Task: estimate the DFT-PBE result for rhombohedral Ir5Ho2B2 in R-3m, No. 166 (remark: 4f moments left out).
Answer: net moment 0.00 μB/atom